When the reaction O-H* + HfBr4 → O-HfBr3* + HBr (first ligand exchange) on monoclinic HfO2(-111) ALD starting surface with 2.3 terminal hydroxyls and 2.3 bridging hydroxyls (OH) per nm² (in-plane supercell area 1.31 nm²) is calculated with rev-vdW-DF2//r2SCAN+rVV10 (remark: not checked against measurements), the adsorption energy before reaction (negative if bound) is -2.22 eV.